DFT results

Calculations on Ag4SiGeTe6 (Cm) with r2SCAN+rVV10 yield a mixing energy relative to Ag2GeTe3 and Ag2SiTe3 in the Imm2 structure of -1.148 meV atom⁻¹.